Computed values

| formula | theory | shortest bond from adsorbate C to surface Mo [Å] | longest C-H bond length within the adsorbate [Å] | longest C-C bond length within the adsorbate [Å] |
|---|---|---|---|---|
| CHCCCH adsorbed on the Mo(321) surface | rev-vdW-DF2 | 2.15 | 1.10 | 1.43 |